Calculated properties

With r2SCAN ΔSCF on r2SCAN+rVV10 geometries, we obtain for a C atom (in C2H6HfO2; bonded to 3 H and O; 3.2 Å above the adsorbate-free surface's top heavy atom) of the adsorbed product of the step O-H* + O-Hf(OMe)3* → (O)2Hf(OMe)2* + MeOH (earlier: Hf(OMe)4 monomer binds at O-H and loses OMe as MeOH) on a-SiO2 with OH coverage of 4.1 nm⁻² (0.69 nm⁻² coverage) (remark: not checked against measurements; one small patch, and a learned potential made the glass; the surface is metastable, as it has a lower form; the product may have lower forms) a C 1s XPS chemical shift from C bound to 3 H and one O in gas-phase hafnium(IV) methoxide of 0.35 eV, an initial-state part of the C 1s shift (relative to C bonded to 3 H and O in gaseous Hf(OMe)4) of 0.81 eV and a final-state (screening) part of the C 1s shift (relative to C bonded to 3 H and O in gaseous Hf(OMe)4) of -0.46 eV.